## C16H14CoN2O5 (space group P-1)
r²SCAN+rVV10 results
⟨V_Bader⟩(N): 13.0 Å³
⟨V_Bader⟩(H): 5.6 Å³
⟨V_Bader⟩(Co): 9.6 Å³
⟨V_Bader⟩(C): 9.4 Å³
⟨V_Bader⟩(O): 16.4 Å³

## Ca2Pd3Sb (space group R-3m)
r2SCAN meta-GGA results
ε′(633 nm): -5.5
imaginary part of the dielectric function at 633 nm: 12

## YbPuO4 (space group R-3m)
r2SCAN meta-GGA results
magnetization: 0.32 T

## LaPt2Ga (space group Pnma)
r2SCAN meta-GGA results
electric field gradient Vzz at La: 5.31 ×10²¹ V/m²
asymmetry parameter η of the La EFG tensor: 0.91
size of the La NMR quadrupolar coupling CQ: 26.4 MHz
highest-frequency La NQR line: 5.16 MHz
electric field gradient Vzz at Ga: 7.11 ×10²¹ V/m²
asymmetry parameter η of the Ga EFG tensor: 0.02

## SmNiGa2 (space group Cmmm)
r2SCAN meta-GGA results
dip position in the reflection spectrum: 400 nm
dip reflectance: 35 %

## BaAc3Fe4O12 (space group Amm2)
r²SCAN+U results
atomic volume: 12.6 Å^3/atom

## Sc2Co3Al (space group P63/mmc)
r2SCAN meta-GGA results
average spin moment ms per Co site including the moments it induces: 1.22 μ_B

## C26H20N2 (space group C2)
r²SCAN + SOC results
valence-band spin-splitting energy: 0.00 meV
conduction band spin-splitting energy: 0.00 meV